Relaxed structures from a DFT study of the gas-phase abstraction Al(CH3)2Cl + F → Al(CH2)(CH3)Cl + HF

They can include metastable forms and fragments. Learned potentials proposed many of the starting structures.

The reactants' complex (1 Al, 2 C, 1 Cl, 1 F and 6 H atoms, doublet), relaxed in ωB97X-D3(BJ):
11
pbc="F F F"
Al 0.23 0.77 -0.55
C 0.949 -0.344 1.414
H 1.184 -1.31 0.957
H 0.049 -0.258 2.029
H 1.764 0.368 1.578
C -1.193 -0.461 -1.024
H -1.957 -0.524 -0.233
H -0.814 -1.473 -1.234
H -1.692 -0.093 -1.937
Cl -0.22 2.635 0.326
F 1.699 0.69 -1.325
